Calculated properties

cubic BAs (F-43m), Bi substituting for As, 1 in 27 by LAK -> substitution energy 3.00 eV
Cu3Au-type PtCu3, silicon-on-platinum substitution (SiPt), 1 out of 8 by PET-OMat-S (machine-learned potential) -> substitution energy 0.26 eV
PtPdSn4 (P4/mmm), gold-on-platinum substitution (AuPt), 1 out of 4 by DFT (r2SCAN) -> substitution energy 1.22 eV
ordered PbS0.25Se0.75 (Imm2), gallium-on-lead substitution (GaPb) (site 2 of 3), 1 out of 16 by optB88-vdW (remark: doubtful: it includes the strain energy of another functional's geometry) -> substitution energy 0.93 eV